Pt-Ni compound PtNi₃ (#139), (100) face, 9.0 Å thick film | r²SCAN+rVV10 | work function 5.15 eV
Pd-Cu-Ga compound Pd₇Cu₄Ga (#164), (101̄0) face, 3.7 Å thick film | HSE06 | work function 4.59 eV
Sc-Cu compound Sc₃Cu (#62), Zn dopant on a Cu site (ZnCu), 1 out of 8 | PBEsol | calculated occupied-unoccupied gap 0.000 eV
LuScHfO₅ (lutetium scandium hafnium oxide) (#36), vanadium dopant on a Hf site, 1 out of 4 | PBEsol | M_tot per cell 1 Bohr magnetons | largest on-site spin moment 0.774 Bohr magnetons
Sc₆AlN₇ (scandium aluminum nitride) (#12), (100) face, 9.8 Å thick film | HSE06 | calculated band gap 1.79 eV
Nb3VO10 (Pm) | r²SCAN+D3(BJ) | CBM effective mass 1.23 m0
LaPdAuGe₂ (lanthanum palladium gold germanide), (100) slab, roughly 9 angstroms thick, using the ordered phase's crystallographic axes, outermost gold atoms replaced by cadmium | HSE06 | calculated band gap 0.00 eV
KNOF2 (Pnma), (100) surface, 13.8 Å film | r2SCAN | mean nearest-neighbour distance 1.731 Å | extent of the slab's atomic coordinates along the surface normal 13.48 Å | minimum nearest-neighbour distance 1.129 Å